Computed values

- Ba1 N3 Ru1 (C2/m): TPSS (remark: doubtful: it includes the strain energy of another functional's geometry) energy difference ΔE with respect to the Pmc21 phase 8.210 meV/atom